Relaxed structures from a DFT study of Si on As's site at the Ga core of the Frank partial of vacancy type in GaAs (F-43m)

They can include metastable forms and reference structures, such as a clean host or a free molecule. Learned potentials proposed many of the starting structures, and made any amorphous part.

The defect in the dipole's cell (As307Ga308Si, charge +1), relaxed in r2SCAN:
616
Lattice="21.3215 -21.2769 -1.8854 20.0624 21.2769 1.9412 0 0 16.0337" pbc="T T T"
Ga 26.284 -11.044 0.027
As 26.287 -8.586 0.032
Ga 28.533 -7.617 0.004
As 33.071 -7.443 0.034
Ga 7.865 -6.637 0.043
Ga 35.279 -6.238 0.049
As 28.502 -5.207 0.019
Ga 24.006 -4.545 0.041
As 7.915 -4.168 0.032
Ga 30.556 -3.894 0.046
Ga 10.277 -3.615 -0.031
Ga 3.35 -2.954 0.03
As 24.11 -2.111 0.039
Ga 29.555 -1.685 0.032
Ga 26.375 -1.219 0.023
As 3.498 -0.47 0.042
As 37.705 -0.35 0.04
As 19.101 -18.349 0.092
Ga 21.484 -17.585 0.094
As 21.58 -15.121 0.073
Ga 23.935 -14.342 0.059
Ga 16.945 -14.106 0.078
As 23.966 -11.878 0.05
As 16.999 -11.638 0.072
Ga 19.346 -10.953 0.066
Ga 12.433 -10.404 0.079
As 19.376 -8.501 0.065
As 12.444 -7.947 0.091
Ga 21.699 -7.758 0.053
Ga 14.816 -7.391 0.061
As 21.704 -5.312 0.055
As 14.846 -4.958 0.063
Ga 17.194 -4.326 0.07
As 35.271 -3.731 0.071
Ga 37.629 -2.843 0.053
As 17.248 -1.907 0.093
Ga 19.565 -1.169 0.07
Ga 12.703 -0.593 0.097
Ga 35.33 0.487 0.11
Ga 14.955 2.124 0.22
As 12.602 1.739 0.872
Ga 9.469 7.572 1.787
As 7.359 6.185 1.938
As 14.092 7.666 1.924
As 9.531 10.031 1.874
As 16.307 11.032 1.95
Ga 11.681 11.341 1.912
Ga 27.456 -14.291 2.033
As 27.472 -11.789 2.039
Ga 29.682 -10.623 2.012
As 29.757 -8.16 2.029
Ga 25.145 -7.774 2.038
Ga 31.882 -6.775 2.04
As 25.142 -5.322 2.042
Ga 27.399 -4.393 2.023
As 31.905 -4.261 2.037
As 4.504 -3.832 2.032
Ga 6.893 -3.164 2.034
Ga 34.051 -2.802 2.045
As 27.73 -1.963 2.028
Ga 23.003 -1.246 2.047
As 7.174 -0.651 2.023
Si 34.069 -0.296 2.039
Ga 4.812 0.318 2.021
Ga 31.961 0.947 2.029
As 22.992 1.181 2.043
Ga 25.301 1.955 2.027
As 4.968 2.819 2.01
As 32.154 3.462 2.021
Ga 7.373 3.607 2.017
Ga 34.542 4.019 2.025
As 25.307 4.363 2.02
As 18.539 4.527 2.044
Ga 27.656 4.924 2.017
Ga 20.828 5.308 2.024
As 34.651 6.514 2.014
As 27.727 7.362 2.002
As 20.847 7.746 1.992
Ga 30.11 7.863 2.006
Ga 23.162 8.485 1.994
Ga 16.339 8.593 1.963
As 30.124 10.323 1.999
As 23.188 10.927 1.981
Ga 25.528 11.608 1.987
Ga 18.614 11.874 1.963
As 25.562 14.055 1.977
As 18.636 14.327 1.955
Ga 20.976 15.109 1.965
As 21.043 17.567 1.959
As 22.678 -18.408 2.102
Ga 17.928 -17.496 2.093
As 25.116 -15.149 2.067
As 18.063 -15.015 2.081
Ga 20.421 -14.282 2.078
As 20.477 -11.817 2.069
As 13.545 -11.336 2.073
Ga 22.812 -11.05 2.056
Ga 15.9 -10.72 2.075
As 22.836 -8.592 2.055
As 15.92 -8.267 2.077
As 8.958 -7.563 2.055
Ga 18.27 -7.625 2.07
Ga 11.31 -6.96 2.065
As 18.292 -5.186 2.075
As 11.325 -4.476 2.071
Ga 20.608 -4.454 2.062
Ga 13.735 -4.113 2.069
As 20.693 -2.018 2.064
As 13.708 -1.718 2.078
Ga 16.085 -1.07 2.085
Ga 38.94 0.442 2.051
As 16.258 1.322 2.097
Ga 18.525 2.098 2.063
Ga 13.992 5.27 2.128
As 11.569 4.75 2.536
As 12.746 1.501 3.388
As 10.849 6.887 3.663
Ga 12.894 8.287 3.906
As 12.891 10.723 3.923
As 15.146 14.257 3.943
As 17.498 17.604 3.948
As 19.968 20.878 3.949
Ga 26.271 -11.044 4.044
As 26.278 -8.583 4.046
As 12.447 -7.935 4.047
Ga 28.508 -7.584 4.024
As 33.076 -7.456 4.039
As 28.489 -5.184 4.036
Ga 24.009 -4.547 4.049
Ga 30.555 -3.891 4.026
As 35.27 -3.732 4.026
Ga 3.351 -2.957 4.028
Ga 29.553 -1.684 4.022
Ga 26.376 -1.225 4.042
As 3.503 -0.474 4
Ga 1.161 0.395 3.995
As 30.535 0.51 4.022
Ga 35.326 0.486 3.972
As 26.404 1.155 4.041
Ga 21.864 2.021 4.048
Ga 15.04 2.12 4.031
As 8.554 2.615 4.045
As 35.619 3.035 4.034
Ga 3.745 3.649 3.995
As 28.743 4.118 4.041
As 21.917 4.455 4.036
Ga 31.136 4.473 4.028
Ga 24.226 5.195 4.039
Ga 17.434 5.353 4.047
As 31.211 6.936 4.017
Ga 33.58 7.477 4.018
As 24.274 7.625 3.999
As 17.439 7.785 3.987
Ga 26.616 8.278 3.985
Ga 19.737 8.593 3.997
As 26.643 10.713 3.985
As 19.749 11.039 3.975
Ga 29.019 11.253 3.999
Ga 15.133 11.785 3.951
Ga 22.076 11.802 3.982
As 22.119 14.257 3.972
Ga 24.472 14.973 3.982
Ga 17.465 15.139 3.955
Ga 19.866 18.403 3.957
As 19.106 -18.347 4.1
Ga 21.489 -17.588 4.106
As 21.579 -15.123 4.085
Ga 23.933 -14.346 4.074
Ga 16.944 -14.113 4.082
As 23.958 -11.88 4.063
As 16.999 -11.645 4.077
Ga 19.346 -10.955 4.074
Ga 12.44 -10.392 4.061
As 19.377 -8.503 4.072
Ga 21.701 -7.76 4.06
Ga 14.814 -7.371 4.086
Ga 7.858 -6.633 4.059
Ga 35.28 -6.24 4.057
As 21.708 -5.314 4.063
As 14.837 -4.933 4.097
Ga 17.19 -4.323 4.08
As 7.9 -4.161 4.064
Ga 37.628 -2.843 4.062
As 24.111 -2.114 4.054
As 17.249 -1.903 4.071
Ga 19.565 -1.163 4.058
Ga 12.709 -0.785 4.137
As 37.702 -0.349 4.061
Ga 8.247 0.113 4.148
As 19.564 1.267 4.093
As 15.171 4.515 4.089
Ga 10.268 -3.639 4.178
Ga 11.026 3.095 4.25
As 10.354 -1.221 4.816
Ga 28.622 1.824 4.8
Ga 9.555 7.328 5.786
As 9.597 9.878 5.83
As 7.346 6.147 5.9
As 13.994 7.536 5.94
Ga 11.681 11.319 5.924
Ga 27.49 -14.313 6.047
As 27.486 -11.805 6.035
Ga 29.712 -10.669 5.954
As 29.77 -8.19 6.001
Ga 31.885 -6.781 6.035
Ga 27.398 -4.385 6.043
As 31.887 -4.256 6.039
As 4.468 -3.847 6.041
Ga 34.09 -2.933 6.041
As 27.745 -1.959 6.043
As 34.14 -0.332 6.047
Ga 4.665 0.339 6.03
Ga 31.941 0.855 6.028
Ga 25.227 1.915 6.034
As 4.951 2.821 5.999
As 32.158 3.405 6.026
Ga 7.373 3.599 6.017
Ga 34.534 4.014 6.025
As 25.346 4.345 6.026
Ga 27.68 5.061 6.02
Ga 20.811 5.297 6.041
As 34.648 6.507 6.027
As 27.713 7.461 6.01
As 20.858 7.738 5.998
Ga 30.113 7.882 6.013
Ga 16.252 8.526 5.981
Ga 23.171 8.486 6
As 30.132 10.338 6.007
As 23.189 10.926 5.988
As 16.283 10.986 5.961
Ga 25.534 11.589 5.994
Ga 18.593 11.851 5.974
As 25.561 14.042 5.989
As 18.626 14.311 5.962
Ga 20.968 15.101 5.971
As 21.041 17.562 5.961
As 22.691 -18.407 6.114
Ga 17.935 -17.498 6.101
As 25.135 -15.15 6.075
As 18.058 -15.015 6.09
Ga 20.417 -14.283 6.086
As 20.474 -11.818 6.079
As 13.535 -11.316 6.079
Ga 22.807 -11.049 6.067
Ga 15.899 -10.734 6.08
As 22.834 -8.59 6.066
As 15.921 -8.286 6.079
Ga 25.142 -7.769 6.05
As 8.972 -7.571 6.061
Ga 18.268 -7.63 6.077
Ga 11.359 -7.09 6.079
As 25.142 -5.318 6.055
As 18.288 -5.194 6.081
As 11.41 -4.662 6.085
Ga 20.604 -4.461 6.067
Ga 13.746 -4.007 6.103
Ga 6.834 -3.164 6.064
As 20.665 -2.027 6.07
As 13.858 -1.563 6.145
Ga 22.979 -1.257 6.054
Ga 16.207 -1.027 6.091
As 6.925 -0.635 6.084
Ga 38.961 0.446 6.051
As 22.946 1.169 6.05
As 16.056 1.376 6.137
Ga 18.389 2.113 6.081
As 18.51 4.539 6.071
Ga 13.894 5.085 6.074
As 12.108 3.44 6.383
As 10.384 -1.185 7.344
Ga 28.619 1.831 7.271
As 10.703 6.864 7.843
Ga 12.824 8.207 7.937
As 12.873 10.673 7.934
As 15.142 14.247 7.949
Ga 26.284 -11.045 8.043
As 26.287 -8.586 8.049
Ga 28.533 -7.62 8.019
As 33.069 -7.445 8.047
As 28.503 -5.21 8.036
As 7.915 -4.168 8.049
Ga 30.554 -3.892 8.045
Ga 10.278 -3.614 7.986
Ga 3.352 -2.954 8.047
Ga 26.37 -1.22 8.035
Ga 8.334 0.209 7.964
Ga 1.162 0.397 8.035
As 30.538 0.497 8.037
As 26.403 1.159 8.031
As 8.585 2.823 8.045
As 35.617 3.041 8.038
Ga 3.766 3.65 8.005
As 28.741 4.126 8.011
As 21.925 4.453 8.04
Ga 31.135 4.474 8.013
Ga 24.231 5.194 8.012
As 31.212 6.937 8.017
Ga 33.576 7.491 8.024
As 24.271 7.625 8.011
As 17.448 7.784 7.982
Ga 26.614 8.276 8.03
Ga 19.743 8.59 7.991
As 26.639 10.709 8.01
As 19.749 11.035 7.98
Ga 29.013 11.25 8.01
Ga 15.113 11.766 7.957
Ga 22.074 11.798 7.988
As 22.111 14.25 7.979
Ga 24.459 14.962 7.986
Ga 17.463 15.134 7.963
As 17.503 17.602 7.952
Ga 19.876 18.404 7.964
As 19.998 20.88 7.958
As 19.106 -18.346 8.109
Ga 21.491 -17.584 8.11
As 21.581 -15.12 8.09
Ga 23.936 -14.342 8.076
Ga 16.947 -14.108 8.095
As 23.966 -11.878 8.067
As 16.999 -11.64 8.089
Ga 19.345 -10.954 8.083
Ga 12.433 -10.403 8.096
As 19.375 -8.502 8.082
As 12.444 -7.947 8.108
Ga 21.698 -7.759 8.07
Ga 14.815 -7.391 8.078
Ga 7.865 -6.637 8.06
Ga 35.28 -6.252 8.066
As 21.704 -5.312 8.072
As 14.846 -4.957 8.08
Ga 24.005 -4.546 8.058
Ga 17.193 -4.326 8.087
As 35.28 -3.731 8.063
Ga 37.641 -2.848 8.07
As 24.107 -2.112 8.057
As 17.247 -1.907 8.11
Ga 29.541 -1.694 8.054
Ga 19.564 -1.169 8.086
Ga 12.704 -0.591 8.114
As 3.5 -0.47 8.06
As 37.711 -0.354 8.064
Ga 35.357 0.508 8.058
As 19.568 1.261 8.054
Ga 21.865 2.019 8.054
As 15.111 4.529 8.118
Ga 17.389 5.355 8.079
Ga 14.953 2.124 8.237
Ga 10.727 4.355 8.161
As 12.6 1.741 8.891
Ga 9.47 7.569 9.803
As 14.092 7.665 9.941
As 9.531 10.029 9.89
Ga 11.681 11.338 9.928
Ga 29.683 -10.625 10.029
As 29.756 -8.161 10.045
Ga 27.4 -4.394 10.04
As 4.505 -3.833 10.049
As 27.725 -1.964 10.045
As 7.176 -0.651 10.04
Ga 4.815 0.318 10.037
Ga 31.883 0.986 10.046
Ga 25.297 1.955 10.044
As 4.969 2.819 10.027
As 32.16 3.472 10.038
Ga 7.374 3.607 10.034
Ga 34.547 4.024 10.041
As 25.306 4.363 10.036
Ga 27.655 4.928 10.034
Ga 20.828 5.308 10.041
As 7.359 6.184 9.954
As 34.651 6.514 10.031
As 27.726 7.364 10.019
As 20.846 7.746 10.009
Ga 30.109 7.862 10.023
Ga 23.162 8.485 10.011
Ga 16.34 8.591 9.98
As 30.124 10.322 10.016
As 23.188 10.927 9.997
As 16.308 11.03 9.966
Ga 25.528 11.608 10.003
Ga 18.615 11.872 9.98
As 25.562 14.055 9.993
As 18.638 14.326 9.971
Ga 20.977 15.108 9.982
As 21.045 17.566 9.974
As 22.68 -18.408 10.12
Ga 17.938 -17.499 10.113
As 25.117 -15.149 10.084
As 18.061 -15.017 10.1
Ga 20.421 -14.284 10.096
Ga 27.456 -14.292 10.05
As 20.476 -11.819 10.086
As 27.472 -11.789 10.056
As 13.545 -11.337 10.089
Ga 22.811 -11.051 10.073
Ga 15.9 -10.72 10.092
As 22.836 -8.592 10.071
As 15.92 -8.268 10.093
Ga 25.145 -7.774 10.055
As 8.959 -7.563 10.072
Ga 18.269 -7.625 10.087
Ga 11.31 -6.959 10.082
Ga 31.887 -6.787 10.057
As 25.143 -5.322 10.059
As 18.292 -5.187 10.092
As 11.324 -4.475 10.088
Ga 20.608 -4.454 10.078
As 31.884 -4.264 10.054
Ga 13.735 -4.112 10.086
Ga 6.893 -3.164 10.051
Ga 34.066 -2.925 10.063
As 20.692 -2.018 10.081
As 13.708 -1.717 10.095
Ga 23.001 -1.245 10.064
Ga 16.085 -1.07 10.101
As 34.072 -0.306 10.058
Ga 38.949 0.45 10.068
As 22.989 1.181 10.06
As 16.256 1.323 10.113
Ga 18.524 2.098 10.08
As 18.538 4.527 10.061
Ga 13.992 5.27 10.145
As 11.57 4.748 10.554
As 12.745 1.502 11.406
As 10.849 6.885 11.679
Ga 12.894 8.286 11.923
As 12.891 10.722 11.94
Ga 28.509 -7.586 12.042
Ga 3.353 -2.958 12.044
Ga 29.539 -1.693 12.035
As 3.505 -0.475 12.016
Ga 1.165 0.395 12.012
Ga 15.039 2.12 12.048
Ga 3.747 3.65 12.012
As 31.212 6.935 12.033
Ga 33.579 7.477 12.039
As 24.274 7.626 12.016
As 17.44 7.784 12.004
Ga 26.615 8.279 12.002
Ga 19.737 8.592 12.014
As 26.642 10.714 12.002
As 19.75 11.038 11.991
Ga 29.019 11.253 12.016
Ga 15.134 11.781 11.968
Ga 22.076 11.802 11.999
As 15.148 14.255 11.959
As 22.121 14.256 11.988
Ga 24.473 14.972 11.999
Ga 17.468 15.135 11.972
As 17.503 17.601 11.964
Ga 19.872 18.401 11.974
As 19.97 20.877 11.965
As 19.106 -18.347 12.122
Ga 21.49 -17.588 12.124
As 21.579 -15.123 12.103
Ga 23.933 -14.346 12.091
Ga 16.944 -14.113 12.102
As 23.959 -11.88 12.08
As 16.999 -11.644 12.094
Ga 19.346 -10.955 12.091
Ga 26.271 -11.044 12.061
Ga 12.439 -10.392 12.078
As 26.278 -8.584 12.063
As 19.377 -8.503 12.089
As 12.447 -7.935 12.063
Ga 21.7 -7.76 12.077
As 33.074 -7.457 12.06
Ga 14.814 -7.371 12.103
Ga 7.858 -6.633 12.076
Ga 35.281 -6.253 12.075
As 21.707 -5.314 12.08
As 28.49 -5.187 12.052
As 14.837 -4.933 12.113
Ga 24.009 -4.548 12.065
Ga 17.19 -4.323 12.097
As 7.9 -4.161 12.081
Ga 30.553 -3.889 12.061
As 35.28 -3.732 12.068
Ga 37.64 -2.847 12.08
As 24.107 -2.114 12.07
As 17.248 -1.903 12.088
Ga 19.564 -1.163 12.075
Ga 26.372 -1.225 12.062
As 37.711 -0.353 12.072
As 30.54 0.496 12.057
Ga 35.357 0.51 12.059
As 26.403 1.154 12.055
As 19.563 1.267 12.11
Ga 21.862 2.022 12.065
As 8.554 2.615 12.063
As 35.617 3.043 12.052
As 28.742 4.12 12.057
As 15.171 4.514 12.107
As 21.917 4.455 12.053
Ga 31.135 4.472 12.058
Ga 24.226 5.195 12.055
Ga 17.434 5.352 12.064
Ga 10.268 -3.639 12.195
Ga 12.709 -0.785 12.154
Ga 8.247 0.113 12.165
Ga 11.026 3.095 12.27
As 10.354 -1.222 12.833
Ga 28.619 1.828 12.813
Ga 9.555 7.327 13.802
As 9.597 9.877 13.847
As 7.346 6.147 13.917
Ga 11.681 11.316 13.942
Ga 29.712 -10.669 13.972
As 29.77 -8.189 14.019
Ga 4.665 0.338 14.047
Ga 25.227 1.915 14.05
As 4.951 2.821 14.017
Ga 7.372 3.599 14.034
As 25.346 4.345 14.042
Ga 27.68 5.061 14.039
As 34.648 6.507 14.045
As 13.994 7.535 13.957
As 27.713 7.461 14.026
As 20.858 7.738 14.015
Ga 30.113 7.882 14.032
Ga 16.252 8.524 13.997
Ga 23.171 8.486 14.018
As 30.132 10.338 14.023
As 23.189 10.926 14.005
As 16.283 10.984 13.978
Ga 25.534 11.589 14.012
Ga 18.593 11.85 13.991
As 25.562 14.041 14.006
As 18.628 14.31 13.98
Ga 20.97 15.1 13.988
As 21.043 17.561 13.979
As 22.689 -18.407 14.132
Ga 17.926 -17.495 14.121
As 25.135 -15.15 14.092
As 18.059 -15.013 14.109
Ga 20.417 -14.281 14.104
Ga 27.49 -14.313 14.064
As 20.475 -11.816 14.096
As 27.486 -11.805 14.052
As 13.535 -11.315 14.096
Ga 22.808 -11.048 14.084
Ga 15.899 -10.733 14.098
As 22.835 -8.589 14.082
As 15.921 -8.286 14.095
Ga 25.142 -7.769 14.067
As 8.972 -7.571 14.078
Ga 18.268 -7.63 14.094
Ga 11.359 -7.09 14.095
Ga 31.885 -6.781 14.058
As 25.142 -5.318 14.071
As 18.288 -5.193 14.098
As 11.41 -4.662 14.102
Ga 20.604 -4.461 14.084
Ga 27.398 -4.385 14.06
As 31.887 -4.255 14.066
Ga 13.746 -4.008 14.12
As 4.468 -3.847 14.058
Ga 6.834 -3.164 14.081
Ga 34.09 -2.933 14.083
As 20.665 -2.026 14.087
As 27.745 -1.959 14.059
Ga 22.979 -1.257 14.072
Ga 16.208 -1.028 14.108
As 6.925 -0.635 14.101
As 34.141 -0.332 14.069
Ga 38.962 0.447 14.084
Ga 31.941 0.854 14.068
As 22.947 1.169 14.066
Ga 18.39 2.113 14.098
As 32.158 3.405 14.05
Ga 34.534 4.014 14.063
As 18.51 4.539 14.088
Ga 13.894 5.084 14.092
Ga 20.812 5.297 14.058
As 13.858 -1.564 14.161
As 16.057 1.375 14.154
As 12.107 3.44 14.403
Ga 28.622 1.826 15.284
As 10.384 -1.186 15.362
As 10.702 6.866 15.86
Ga 8.333 0.209 15.981
As 26.405 1.161 16.045
Ga 3.764 3.65 16.022
As 28.742 4.124 16.025
Ga 31.137 4.474 16.042
Ga 24.231 5.194 16.029
As 31.211 6.938 16.034
Ga 33.576 7.491 16.045
As 24.272 7.624 16.027
As 17.448 7.785 15.999
Ga 12.824 8.208 15.954
Ga 26.615 8.275 16.047
Ga 19.743 8.59 16.008
As 12.873 10.674 15.952
As 26.639 10.709 16.027
As 19.749 11.035 15.997
Ga 29.013 11.25 16.027
Ga 15.113 11.767 15.973
Ga 22.074 11.798 16.005
As 15.142 14.247 15.969
As 22.111 14.25 15.997
Ga 24.459 14.962 16.003
Ga 17.463 15.134 15.979
As 17.503 17.602 15.974
Ga 19.876 18.404 15.981
As 19.999 20.88 15.97
Ga 1.159 0.396 16.053
As 30.533 0.51 16.072
As 19.57 1.261 16.072
Ga 21.867 2.019 16.072
As 8.585 2.823 16.062
As 35.62 3.033 16.056
As 15.112 4.529 16.136
As 21.925 4.453 16.057
Ga 17.389 5.356 16.096
Ga 10.725 4.359 16.177
